{"compound": "Ti₃Pd₄In₂ intermetallic", "space_group": "C2/m, #12", "method": "r²SCAN", "incompressibility [GPa]": 145}
{"compound": "lanthanum nickel germanide (La₃Ni₂Ge₄)", "space_group": "C2/m, #12", "method": "r²SCAN", "mean La Bader volume [Å3]": 22.6, "mean Ni Bader volume [Å3]": 18.1, "mean Ge Bader volume [Å3]": 23.7}
{"compound": "CaAu₂ intermetallic", "space_group": "P6₃/mmc, #194", "method": "r²SCAN", "Au 5d PDOS per atom integrated over occupied states": 9.8, "centre of gravity of the occupied Au 5d states with respect to the Fermi energy [eV]": -4.49}
{"compound": "LiTl2YCl6", "space_group": "P21/c", "method": "r2SCAN+rVV10", "Tl 6s PDOS per atom integrated over occupied states": 2.0, "band center ε_6s − E_VBM of occupied Tl states [eV]": -2.70, "Tl 6p PDOS per atom integrated over occupied states": 0.7, "Y 4d PDOS per atom integrated over occupied states": 1.6, "Cl 3p PDOS per atom integrated over occupied states": 5.5, "band center ε_3p − E_VBM of occupied Cl states [eV]": -1.69}
{"compound": "Mg3AgIn2", "space_group": "P4/mmm", "method": "r²SCAN", "ε′(633 nm)": -30, "imaginary part of the dielectric function at 633 nm": 17}
{"compound": "In₄IBrCl₂", "space_group": "P2/m, #10", "method": "r2SCAN+rVV10", "atomic volume [Å3/atom]": 31.1}
{"compound": "Sc₄IrAu₃ intermetallic", "space_group": "P4/mmm, #123", "method": "r²SCAN", "reflection dip wavelength λ_dip [nm]": 510, "R at the reflectance dip [%]": 27}
{"compound": "Ti₄RuPd intermetallic", "space_group": "P4/mmm, #123", "method": "r²SCAN", "incompressibility [GPa]": 163}
{"compound": "copper manganese sulfide (CuMn₄S₈)", "space_group": "F-43m, #216", "method": "r²SCAN", "atomic volume [Å3/atom]": 17.9}
{"compound": "NaZn13-type Cu₁₃La", "method": "r²SCAN", "optical reflectivity R at 450 nm [%]": 58, "optical reflectivity R at 550 nm [%]": 56, "optical reflectivity R at 633 nm [%]": 66, "optical reflectivity R at 650 nm [%]": 69}
{"compound": "rubidium bismuth plutonium oxide (Rb₂BiPuO₆)", "space_group": "Fm-3m, #225", "method": "r2SCAN+U", "magnitude of the Pu spin magnetic moment with spin-orbit coupling [Bohr magnetons]": 1.31}
{"compound": "HfCu₄Be intermetallic", "space_group": "R3m, #160", "method": "r²SCAN", "distance between the nearest copper and beryllium atoms [Å]": 2.31, "Cu–Cu nearest-neighbor distance [Å]": 2.38, "distance between the nearest hafnium and copper atoms [Å]": 2.74}
{"compound": "La₄Y₅Sc₂ intermetallic", "space_group": "C2/m, #12", "method": "r²SCAN", "remark": "metallic, and in good metals electrons carry most of the heat", "bulk-to-shear modulus ratio": 2.30, "longitudinal sound velocity [km/s]": 3.29, "transverse wave speed cT [km/s]": 1.73, "mean acoustic wave velocity [km/s]": 1.93, "characteristic Debye temperature Θ [K]": 178, "glass limit of κ_lat [W/(m·K)]": 0.36}
{"compound": "Gd3Ru4Si12", "space_group": "Cmce", "method": "r²SCAN", "volume dependence of the magnetic moment, ∂ln m/∂ln V": 0.01, "bulk modulus B [GPa]": 153}
{"compound": "Ni₅GaBi intermetallic", "space_group": "P4/mmm, #123", "method": "r²SCAN", "DOS at EF with SOC [per eV per atom]": 0.52}
{"compound": "BaCo4B4", "space_group": "P42/n", "method": "r²SCAN", "ΔHf [eV/atom]": -0.10}